DFT results

Q: What does revPBE give for CoGe in Pm-3m (remark: without LO-TO splitting)?
A: The highest-frequency Γ mode without LO–TO splitting is 164 1/cm.

Q: What does PET-OMat-S (machine-learned potential) give for monoclinic Ta3HfC4 in C2/m, monoclinic (+2% biaxial strain in the (100) plane)?
A: The strain energy per atom is 15.20 meV atom⁻¹ and the mean in-plane stress σ∥ (positive = tensile) is 10.30 GPa.